compound  space group  case  theory  result
CaNi3O7  R-3  temperature: 300  r2SCAN+U  κph ∥ c (300 K, BTE, r2SCAN with Hubbard U) 6.01 W/(m·K); relative increase in r²SCAN+U κph at T = 300 K with isotope scattering switched off 2.9 %
Cu₂O₉Pb₈  P1, #1  temperature: 300  r2SCAN+U  κph ∥ c (300 K, BTE, r2SCAN with Hubbard U) 0.71 W/(m·K)
NiO2  Fd-3m  temperature: 300  r2SCAN+U  κph ∥ c (300 K, BTE, r2SCAN with Hubbard U) 96.00 W/(m·K); relative increase in r²SCAN+U κph at T = 300 K with isotope scattering switched off 11.1 %
CaO₈ThV₂  I4̄, #82  temperature: 300  r2SCAN+U  κph ∥ c (300 K, BTE, r2SCAN with Hubbard U) 2.30 W/(m·K)
sodium cuprate(III)  C2/m, #12  temperature: 300  r2SCAN+U  κph ∥ c (300 K, BTE, r2SCAN with Hubbard U) 7.53 W/(m·K)
O₆Pt₂Ti  Pbcn, #60  temperature: 300  r2SCAN+U  κph ∥ c (300 K, BTE, r2SCAN with Hubbard U) 33.03 W/(m·K)
potassium cuprate(III)  Cmcm, #63  temperature: 300  r2SCAN+U  κph ∥ c (300 K, BTE, r2SCAN with Hubbard U) 13.34 W/(m·K)
CsCuO  Cmcm, #63  temperature: 300  r2SCAN+U  κph ∥ c (300 K, BTE, r2SCAN with Hubbard U) 2.27 W/(m·K)